First-principles data

formula & space group & method & result \\
\hline
Li6WP4 & P63mc & r2SCAN & Bader volume averaged over Li sites 3.8 Å³; Bader volume averaged over W sites 17.4 Å³; Bader volume averaged over P sites 38.3 Å³ \\
Cu$_{3}$NiY$_{4}$ & Pmm2 & r2SCAN & avg. Bader charge (Y) 1.49 e; avg. Bader charge (Ni) -1.60 e; avg. Bader charge (Cu) -1.46 e \\
BaMgAlSi2 & I-4m2 & r2SCAN & N_5d(E$_{F}$) of Ba in states/(eV·Ba atom) 0.58; N_3p(E$_{F}$) of Al in states/(eV·Al atom) 0.29; N_3p(E$_{F}$) of Si in states/(eV·Si atom) 0.29 \\
Na$_{4}$NiO$_{6}$Te & P$\bar{1}$ & r2SCAN+U & saturation magnetization 0.17 T \\
CrCsH$_{6}$Na$_{2}$ & Pnnm & r2SCAN & m$_{h}$* along c 49 m₀ \\
claudetite I (As$_{2}$O$_{3}$) & - & r2SCAN+rVV10 & electron effective mass parallel to the layers 1.2 m₀; density-of-states mass of conduction electrons 1.5 m₀; effective conduction band density of states (300 K) 4.7e+19 cm⁻³; energy offset of the second conduction band from the first 0.14 eV; hole effective mass 3.1 m₀; effective mass of holes within the layers 2.8 m₀ \\
SSc$_{2}$Se$_{2}$ & C2/m & r2SCAN & elastic stiffness C11 97.0 GPa; elastic stiffness C12 26.5 GPa; elastic stiffness C13 30.2 GPa; elastic stiffness C22 147 GPa; elastic stiffness C23 33.1 GPa; elastic stiffness C33 89.9 GPa \\
AlCa$_{17}$Mg$_{11}$ & Cm & r2SCAN & computed bandgap energy 0.00 eV \\